Formula, Space group, Case, Functional, Ionization potential [eV]
AlAuS₂(11-20) surface, #166, slab thickness = 12.3 Å, DFT (PBEsol), 5.88